First-principles data

Crystal, Symmetry, Theory, Remark, Result, experiment
Ag₂CuFrTe₂, "C2/m, No. 12", GAM, doubtful: it relaxed to a cell whose proportions differ from the given one's by over 8%, "speed of sound (shear waves, polycrystal) 1.112 km/s; elastic Debye temperature θ_D 106.1 K", -
NiSbSe₄, "C2/m, No. 12", HSE06, doubtful: it includes the strain energy of another functional's geometry, ΔE_f -0.12 eV per atom, -
silicon carbide, "Imm2, No. 44", SOGGA, doubtful: it includes the strain energy of another functional's geometry, ΔE_f 0.83 eV per atom, "SiC (cubic, beta, F-43m): formation enthalpy -65.3 kJ/mol (298.15 K)"
Al₃GaInSb₅, "R3m, No. 160", PBEsol, -, theoretical E_g 0.17 eV, -